Calculated properties

compound  space group  case  functional  result
Mo6Ru3PtN2  R32  neutral vacancy on the N sublattice (VN), nitrogen-rich environment  r²SCAN  formation energy 1.97 eV
Hf3Ti3Os8Sn2  Pm-3m  -  r2SCAN+rVV10  formation enthalpy -0.52 eV per atom